When the gas-phase dissociative ionization e⁻ + GaMe2(nPr) → GaMe2 + nPr⁺ (rearranged) + 2 e⁻ is calculated with B2GP-PLYP-D3(BJ)//ωB97X-D3(BJ) (remark: not checked against measurements), the thermochemical threshold Eth(0 K) is 10.22 eV. When the removal of one surface atom as H2O(g) on HCl/anatase-TiO2(101) (coverage 1.7 nm⁻², clean starting surface) (1.16 nm² cell) is calculated with HSE06//r²SCAN+rVV10 (remark: not checked against measurements; an upper bound), the E_removal (easiest site found, any ligands from the surface) is 1.90 eV. We ran r²SCAN on substitutional Al on the N site in the TiN(001)/m-ZrO2(010)/TiN(001) metal–insulator–metal stack (2.4 Å from the electrode's outer plane at interface 1, at a site bonded to 5 Ti, 9.2×10¹³ per cm²) (remark: one site in one model; the defect moves or rebonds away from this site; includes another atom's leaving its site; includes a wider rearrangement of the stack; the oxide holds a little charge at the Fermi level; only its sign was checked against measurements) and found that its change in electron barrier height, ΔΦB,n (positive = higher EWF) is -0.10 eV. We ran scalar-relativistic r²SCAN on the isolated neutral Fe–Pt diatomic system (lowest electronic state found, spin-unrestricted) and found that its number of spin-up minus spin-down electrons with the atoms 0.8 Å apart is 2, its number of spin-up minus spin-down electrons with the atoms 0.9 Å apart is 2, its number of spin-up minus spin-down electrons with the atoms 1 Å apart is 2, its number of spin-up minus spin-down electrons with the atoms 1.1 Å apart is 2, its number of spin-up minus spin-down electrons with the atoms 1.2 Å apart is 2 and its number of spin-up minus spin-down electrons with the atoms 1.3 Å apart is 2. We ran PBE0-D3(BJ) on gaseous CoCl2(tmeda) (tmeda: tetramethylethylenediamine) and found that its total dipole moment is 8.48 D, its HOMO energy, E_HOMO is -6.47 eV, its theoretical HOMO-LUMO energy gap is 5.11 eV, its zero point energy is 602.7 kJ/mol, its S° at T = 298 K is 511 J/(mol K) and its strongest IR band position (harmonic) is 3016 cm-1. When the gas-phase reaction HCN → CN + H is calculated with PBE0-D3(BJ), the molar enthalpy of reaction at 298 K is 530.7 kJ/mol and the ΔS_rxn (298 K, 1 bar) is 116 J/(mol K). We ran B2GP-PLYP-D3(BJ)//ωB97X-D3(BJ) on electron-impact cracking of RhOCl gas to RhO⁺ + Cl + 2e⁻ (remark: not checked against measurements) and found that its thermochemical threshold Eth(0 K) is 11.94 eV. We ran r²SCAN+rVV10//rev-vdW-DF2 on the dissociation of adsorbed Ni(CH2CHCH2) into adsorbed Ni and adsorbed CH2CHCH2 on the Si-terminated NiSi2(111) surface (remark: the same calculation in rev-vdW-DF2 missed its lab check; the saddle is mainly another motion than the bond's breaking) and found that its forward barrier Ea,fwd, referenced to the adsorbed reactant is 0.98 eV. We ran r²SCAN with HSE06 band edges on Al_{i} in wurtzite ZnO [P63mc] (with the pure elements as reservoirs) (remark: a lower state may be missing; an unsure finite-size correction; not checked against measurements) and found that its E_form (EF at midgap) is -2.62 eV and its preferred defect charge q with the electron chemical potential at mid-gap is 3 e. We ran r²SCAN + defect scattering theory on Al_{Si} in orthorhombic TiSi2 [Cmcm] (the 4c Si site whose nearest neighbor is Si at 2.38 Å) (remark: not checked against measurements) and found that its Δρ0,avg/c in the dilute limit is 5.31 μΩ cm per at.%, its dilute-limit defect resistivity per at.% for current along a is 3.81 μΩ cm per at.%, its dρ_0,b/dc (c → 0) is 8.92 μΩ cm per at.% and its residual resistivity increase per at.% of defects along [001], dilute limit is 3.20 μΩ cm per at.%. When Al_{i} diffusion in cubic HfN [Fm-3m] is calculated with r²SCAN, the QTAIM charge of Al in the ground-state configuration is 0.02 e, the Al magnetic moment in the lowest-energy configuration is 0.0 μ_B, the defect relaxation volume in the ground state is 24.0 Å3 and the nearest aluminum-nitrogen separation in the lowest-energy state is 1.76 angstrom. We ran ωB97X-D3(BJ) on gaseous InBr3⁻ (doublet, anion of: indium tribromide) and found that its charge on the In atom from Hirshfeld population analysis (HPA) is 0.20 e, its Hirshfeld net atomic charge on each bromine is -0.40 e, its Hirshfeld spin population on the In atom is 0.64 and its Hirshfeld spin population on each Br atom is 0.12. We ran r²SCAN-D4//PBE0-D3(BJ) on the gas-phase reaction GaEt3(NCMe) → GaEt3 + MeCN (NCMe: acetonitrile) (remark: this method missed its lab check) and found that its BDE_298 is 47.1 kJ/mol. When an In atom (bonded to 5 O at 1.97 to 2.38 Å) in non-crystalline In2O3 (defect-free, quenched sample 4) is calculated with r²SCAN with semicore states (remark: such values missed their lab check, which had only other elements; a learned potential made the glass), the QCC C_Q for In-115 is -422 MHz. When a free-standing (110) film of 5 cation layers cut from polar orthorhombic (Pmn21) HfO2 (indexed on a 3.4 × 5.1 × 3.8 Å cell, with 4 H2O taken up on each face per 47 Å² cell) is calculated with PBEsol on r²SCAN+rVV10 geometries (remark: not checked against measurements), the formation energy relative to monoclinic P21/c bulk and gas-phase H2O at 0 K is -16.6 meV per cation and the polymorph energy of the bulk from which the slab was cut, measured from the monoclinic (P21/c) bulk is 115.1 meV per cation. When the loss of one F atom from adsorbed SiH2F to the Mo(111) surface, leaving SiH2* and F* is calculated with harmonic transition-state theory on rev-vdW-DF2 (remark: this method missed its lab check on barriers), the lg(k_fwd/s⁻¹) at 200 °C is 9.1, the lg(k_fwd/s⁻¹) at 300 °C is 9.8, the lg(k_fwd/s⁻¹) at 400 °C is 10.3 and the lg(k_rev/s⁻¹) at 300 °C, site-normalised, unit coverages is 7.5.